Simulation summary

Task: estimate the r²SCAN+rVV10 result for ZrNi2Si2 in I4/mmm, No. 139 (+1.5% uniaxial strain along [001]).
Answer: electronic density of states near the Fermi level (within about 0.2 eV) 0.573 states/eV per atom, strain-induced change in total energy 1.766 meV per atom and stress along the uniaxial loading direction (positive for tension) 2.731 GPa